r2SCAN meta-GGA run on orthorhombic Pd3YO6 in No. 65 finished: shear modulus = 66.3 GPa, Young's modulus = 179 GPa, Poisson ratio = 0.35, density = 6.97 g/cm³, hydrostatic bulk modulus = 194 GPa, universal anisotropy index = 0.65
r²SCAN+U run on tetragonal UPaO4 in No. 141 finished: net magnetic moment = 0.50 μB/atom
r2SCAN meta-GGA run on monoclinic BiPd2Mg8 in No. 12 finished: resistivity times mean free path along worst axis = 18.8 ×10⁻¹⁶ Ω m²
r2SCAN meta-GGA run on rhombohedral Ti3PtTe6 in No. 148 finished: reflectance (450 nm) = 41 %, reflectance (550 nm) = 43 %, reflectance (633 nm) = 43 %, reflectance (650 nm) = 43 %